First-principles data

1. HfZr2Co6Sn3 [Immm]: r²SCAN+rVV10 volume 15 Å³ per atom